Computed values

InAlSe2 [I4/mcm] was studied in MACE-MPA-0 (machine-learned potential), where its polycrystalline shear modulus in the Voigt-Reuss-Hill approximation equals 16.26 GPa, its Young's modulus (Voigt–Reuss–Hill average) equals 39.92 GPa, its C11 equals 53.79 GPa, its C12 equals 18.81 GPa, its C13 equals 4.14 GPa and its C33 equals 58.34 GPa.

Within PET-OMAD-S (machine-learned potential), Mg2La8Ag4ZnCu [P2/m] is found to have a polycrystalline shear modulus in the Voigt-Reuss-Hill approximation of 8.08 GPa, a Young's modulus (Voigt–Reuss–Hill average) of 22.98 GPa, a frequency of the highest optical mode at Γ in the computed cell of 198.5 1/cm, a ν_VRH of 0.422, a longitudinal wave velocity of the polycrystalline aggregate of 2.997 km s⁻¹ and a transverse acoustic velocity v_T in polycrystalline form of 1.099 km s⁻¹.

Within PET-OMAD-S (machine-learned potential), HfTi2Ga2 [P4/mbm] is found to have a polycrystalline shear modulus in the Voigt-Reuss-Hill approximation of 64.95 GPa, a Young's modulus (Voigt–Reuss–Hill average) of 164.2 GPa, a C11 of 214.0 GPa, a C12 of 55.43 GPa, a C13 of 94.74 GPa and a C33 of 134.5 GPa.

ZrFe3B2 [P6/mmm] was studied in MACE-MPA-0 (machine-learned potential), where its polycrystalline shear modulus in the Voigt-Reuss-Hill approximation equals 126.5 GPa, its Young's modulus (Voigt–Reuss–Hill average) equals 322.0 GPa, its C11 equals 353.0 GPa, its C12 equals 144.2 GPa, its C13 equals 188.2 GPa and its C33 equals 389.9 GPa.

Within PET-OMat-S (machine-learned potential), tetragonal intermetallic Ti3CuZn2 [#123] (remark: doubtful: the cell is unstable against strain in DFT) is found to have a polycrystalline shear modulus in the Voigt-Reuss-Hill approximation of 32.59 GPa, a Young's modulus (Voigt–Reuss–Hill average) of 88.94 GPa, a C11 of 118.5 GPa, a C12 of 107.8 GPa, a C13 of 97.37 GPa and a C33 of 144.7 GPa.

monoclinic Sn2Ca2Ba2AsP3 [#8] was studied in MACE-MPA-0 (machine-learned potential), where its polycrystalline shear modulus in the Voigt-Reuss-Hill approximation equals 17.95 GPa, its Young's modulus (Voigt–Reuss–Hill average) equals 46.64 GPa, its frequency of the highest optical mode at Γ in the computed cell equals 242.4 1/cm, its E_mix (ref. BaCaSnAs2 and BaCaSnP2, both Cmc21) equals 7.857 meV per atom, its ν_VRH equals 0.299 and its longitudinal wave velocity of the polycrystalline aggregate equals 3.809 km s⁻¹.

Within MACE-MPA-0 (machine-learned potential), Sc8C4N [R-3m] is found to have a polycrystalline shear modulus in the Voigt-Reuss-Hill approximation of 66.25 GPa, a Young's modulus (Voigt–Reuss–Hill average) of 165.3 GPa, a C11 of 216.7 GPa, a C12 of 68.90 GPa, a C13 of 61.00 GPa and a C33 of 174.6 GPa.

Within r2SCAN, tetragonal cesium lithium mercury selenide CsLiHgSe2 [#119] is found to have a polycrystalline shear modulus in the Voigt-Reuss-Hill approximation of 13.98 GPa, a Young's modulus (Voigt–Reuss–Hill average) of 35.13 GPa, a C11 of 52.94 GPa, a C12 of 9.50 GPa, a C13 of 14.58 GPa and a C33 of 35.15 GPa.